First-principles data

triclinic Ba₅(S₃)(HF₂)₂F₆ (P1, No. 1), start: HSE06; GW (G₀W₀@HSE06); calculated VBM–CBM gap 4.41 eV
RbAuBrCl2 (I4/mmm); HSEsol; calculated VBM–CBM gap 1.43 eV
tetragonal K₂TlAc₃Se₆ (I4₁/amd, No. 141); r2SCAN+rVV10; calculated VBM–CBM gap 1.31 eV
SrGeN2 (C2/c); r²SCAN; calculated VBM–CBM gap 2.74 eV
trigonal HgRe₂O₈ (P-3, No. 147); DD-r2SCANH with spin-orbit coupling; calculated VBM–CBM gap 5.86 eV
trigonal PtRh₂O₄ (P-3m1, No. 164); r²SCAN; calculated VBM–CBM gap 0.00 eV
rhombohedral H₃PO₄ (R3, No. 146); HSE; calculated VBM–CBM gap 8.01 eV
tetragonal FeIBrF (P4₂mc, No. 105); r2SCAN+rVV10; calculated VBM–CBM gap 0.24 eV
orthorhombic BaYAgTe₃ (Cmcm, No. 63); HSEsol; calculated VBM–CBM gap 1.23 eV
Cs2PbO2 (P-1); HSE; calculated VBM–CBM gap 2.70 eV
orthorhombic CdNb₂O₆ (Pbcn, No. 60); r²SCAN; calculated VBM–CBM gap 4.10 eV
trigonal BiGeTe₃ (P-31m, No. 162); HSE; calculated VBM–CBM gap 0.75 eV
B3 BeS; r²SCAN; calculated VBM–CBM gap 3.59 eV; vs lab value: band gap 5.5 eV
monoclinic BaCeMo₂O₆ (P2₁, No. 4); r2SCAN+U; calculated VBM–CBM gap 0.85 eV
rhombohedral InSiSe₃ (R-3, No. 148); DD-RSH-CAM with spin-orbit coupling; calculated VBM–CBM gap 1.95 eV
cinnabar-type HgSe (P3221); HSE; calculated VBM–CBM gap 1.56 eV; vs lab value: HgSe (F-43m): band gap 0.0 eV (zero-gap material)
monoclinic FeVF₈ (C2/m, No. 12); r2SCAN+U; calculated VBM–CBM gap 3.23 eV
KCdP7 (R3); HSE; calculated VBM–CBM gap 2.20 eV
orthorhombic SrHg₂F₆ (Immm, No. 71); HSE; calculated VBM–CBM gap 3.91 eV
monoclinic Sr₂TaO₃(BO₃) (P2₁/m, No. 11); HSE; calculated VBM–CBM gap 5.11 eV
monoclinic AgCrPS₅ (C2/m, No. 12); r2SCAN+rVV10; calculated VBM–CBM gap 0.00 eV
CsGaO2 (Cmce); r²SCAN; calculated VBM–CBM gap 3.76 eV
tetragonal Pt₂CrO₆ (P4₂/mnm, No. 136); r2SCAN+U; calculated VBM–CBM gap 0.00 eV
monoclinic NaN₃ (C2/m, No. 12); DD-RSH-CAM; calculated VBM–CBM gap 7.93 eV